rev-vdW-DF2 predicts that an adsorbed I atom on the Si-terminated Mo₃Si(110) surface precovered with 3.7 N(CH₃)₂/nm² (1.35 nm² cell) (remark: the search may have missed a lower arrangement of the layer) has a d_min(I–Mo), adsorbate I to surface Mo of 2.86 Å.
rev-vdW-DF2 gives adsorbed cyclo[CH(SiI₂)CHCHCHCH] on tetragonal MoSi₂(110) with Mo/Si termination (remark: some starts fell apart, so it may be short-lived) a d_min(I–Mo), adsorbate I to surface Mo of 2.90 Å, a d_min(Si–Mo), adsorbate Si to surface Mo of 2.48 Å, a minimum Si-Si bond length between adsorbate and surface of 2.85 Å, a d_min(C–Mo), adsorbate C to surface Mo of 2.34 Å, a d_min(C–Si), adsorbate C to surface Si of 1.95 Å and a longest I–Si bond in the adsorbed species of 2.88 Å.